DFT results

crystal	symmetry	method	result
Na2Se2	P-62m	r²SCAN+rVV10	energy spacing of the two uppermost valence bands 0.00 eV
Rb2OSeCl4	Cmcm	r²SCAN+rVV10	m_e* 1.60 m0
BaCrWO6	C2	r²SCAN+U	Ba 5p orbital occupancy per atom 5.9; mean energy of the filled barium 5p states measured from the valence band edge -10.79 eV; Cr 3d orbital occupancy per atom 3.9; mean energy of the filled chromium 3d states measured from the valence band edge -3.00 eV; W 5d orbital occupancy per atom 2.9; mean energy of the filled tungsten 5d states measured from the valence band edge -4.84 eV
In2Zr3OF12	R-3m	r²SCAN + SOC	spin-splitting energy ΔE (VB) 0.00 meV; coefficient α of the SOC-induced valence-band spin splitting 0.00 eV Å; spin-splitting energy ΔE (CB) 0.00 meV; linear spin-splitting coefficient of the conduction band 0.00 eV Å